DFT results

Formula; Space group; Functional; Result; experiment
KC4Bi2Se; P2/m; r2SCAN+rVV10; "density 5.70 g/cm³; energy above competing phases 49 meV/atom; cohesive energy 5.22 eV/atom; states at Fermi level 0.07 per eV per atom"; -
As4S6; Fd-3m; r2SCAN+rVV10; "density 2.56 g/cm³; energy above competing phases 102 meV/atom; cohesive energy 3.14 eV/atom"; "As4S6 (orpiment, P21/c): density = 3.49 g/cm³ (specific gravity); As4S6 (phase not stated): cohesive energy = 3.32 eV per atom (heats of formation)"
Ta3C; P63/mmc; r2SCAN; "density 15.23 g/cm³; energy above competing phases 165 meV/atom; cohesive energy 8.23 eV/atom; states at Fermi level 0.87 per eV per atom"; -
LiIrGaAl; F-43m; r2SCAN; "density 9.04 g/cm³; energy above competing phases 50 meV/atom; cohesive energy 4.44 eV/atom; states at Fermi level 0.36 per eV per atom"; -
CrGeTeO8; C2221; r2SCAN+rVV10; "density 3.70 g/cm³; energy above competing phases 81 meV/atom; cohesive energy 4.44 eV/atom"; -
LiMg3InTeSe4; P1; r2SCAN+rVV10; "density 3.88 g/cm³; energy above competing phases 45 meV/atom; cohesive energy 3.50 eV/atom"; -
Sc5Zr2WN8; C2/m; r2SCAN; "density 6.48 g/cm³; cohesive energy 6.76 eV/atom; states at Fermi level 0.253 per eV per atom"; -
BeWO4; P3121; r2SCAN+U; density 4.89 g/cm³; -
ZnPt11Sn12Te12; P1; r2SCAN+rVV10; "density 10.24 g/cm³; energy above competing phases 42 meV/atom; cohesive energy 4.43 eV/atom; states at Fermi level 0.22 per eV per atom"; -
Zr2N2Te; I4/mmm; r2SCAN+rVV10; "density 6.49 g/cm³; energy above competing phases 76 meV/atom; cohesive energy 6.44 eV/atom"; -
ZnBe4S5; I-4; r2SCAN; "density 2.82 g/cm³; energy above competing phases 12 meV/atom; cohesive energy 4.30 eV/atom"; -
Sr7Ru12O36(O2)2; P-1; r2SCAN; "density 4.94 g/cm³; energy above competing phases 22 meV/atom"; -
Ba3Ca2Bi3; P63/mcm; r2SCAN+rVV10; "density 5.97 g/cm³; energy above competing phases 56 meV/atom; cohesive energy 3.41 eV/atom; states at Fermi level 0.01 per eV per atom"; -
KCu6O8; C2/m; r2SCAN+U+rVV10; "density 4.65 g/cm³; energy above competing phases 197 meV/atom"; -
ScInB; P-3m1; r2SCAN+rVV10; "density 5.72 g/cm³; energy above competing phases 138 meV/atom; cohesive energy 4.95 eV/atom; states at Fermi level 0.64 per eV per atom"; -
Sr4Sm4Ga3AlO16; P4mm; rev-vdW-DF2; "density 6.37 g/cm³; energy above competing phases 32 meV/atom"; -